Cs2SiF6 (Fm-3m), Ge-for-Si substitution, 1 in every 4 substituted by PBEsol => substitution energy E_sub 3.63 eV
FeNiB2 (010) (P21/m), d_slab = 9.0 Å by PBEsol (remark: doubtful) => E_vac − EF 5.30 eV
LuTiSi (P4/nmm), neutral vacant Ti site, 24-atom supercell, referenced to the pure elements by r2SCAN => defect formation enthalpy ΔHf 2.69 eV
In2Al2P3As (P1), neutral vacant Al site (next to 4 P), biaxially strained by +0.5% in the (001) plane (ordered-cell indices), supercell of 32 atoms by PBEsol+D3(BJ) (remark: doubtful) => total magnetization of the cell 0.002 μB, maximum local spin moment 0.001 μB